Computed values

Task: estimate the r2SCAN result for the NbIr<sub>3</sub>(211) surface (Pm-3m).
Answer: surface energy γ 3.30 J/m2

Q: What does r²SCAN+rVV10 give for MnGe<sub>2</sub>Se<sub>4</sub> (P2<sub>1</sub>/m)?
A: The ρ<sub>calc</sub> is 4.89 g/cc, the ΔE vs. competing phases is 81 meV per atom and the crystal binding energy relative to isolated atoms is 3.58 eV/atom.

Task: estimate the r2SCAN result for He<sub>i</sub> in HgSn<sub>3</sub>SbP (P2<sub>1</sub>/m).
Answer: binding energy of a single interstitial He atom -0.63 eV, effective volume of one added helium atom 12.6 Å3 and change in total magnetization of the cell upon insertion of one He atom 0.00 μ_B

Q: What does r2SCAN give for the (101) surface of SrZr2N3 (Pnma)?
A: The surface energy γ is 0.70 J/m2.

Task: estimate the r²SCAN, against HSE06's band edges result for K<sub>i</sub> in Ba<sub>3</sub>Sc<sub>4</sub>O<sub>9</sub> (R-3m).
Answer: donor CTL below the CB minimum 0.67 eV and energy separation between the deepest defect level and the nearest band edge 0.67 eV

Task: estimate the r2SCAN result for TlSn<sub>2</sub>Te<sub>3</sub> (P-3m1).
Answer: G-modulus 14 GPa and Young's modulus of elasticity 36 GPa

Task: estimate the r2SCAN result for AlTa<sub>2</sub>O<sub>6</sub> (P4<sub>2</sub>/mnm).
Answer: magnetization M 0.00 μB per atom

Q: What does HSE06 give for Cu2MgGeSe4 (I-42m)?
A: The calculated lowest direct bandgap is 1.28 eV, the calculated band gap in the presence of spin-orbit coupling is 1.21 eV, the ρ<sub>calc</sub> is 4.90 g/cc and the ΔE vs. competing phases is -4 meV per atom.

Task: estimate the an optimally tuned hybrid (PBE-based) result for La2Bi4O9 (C2).
Answer: tuned short-range Hartree–Fock exchange fraction 14.0 % and Wannier function spread (tuning orbital) 1.94 Å²

Task: estimate the r2SCAN result for Ti<sub>5</sub>Hg<sub>2</sub>C<sub>3</sub> (R-3m).
Answer: formation energy from the elements -0.76 eV/atom

Task: estimate the rev-vdW-DF2 result for TbCuTe<sub>2</sub> (P3m1).
Answer: formation energy from the elements -0.88 eV/atom

Task: estimate the RPBE result for the Hf<sub>4</sub>N<sub>3</sub>(10-11) surface (R3m) (remark: on the first side of (10−11), next to Hf).
Answer: RPBE activation energy for N<sub>2</sub>* dissociation 0.46 eV, N<sub>2</sub> dissociation TS energy (RPBE) -2.65 eV and RPBE dissociative adsorption energy of N<sub>2</sub> (adjacent fragments) -5.66 eV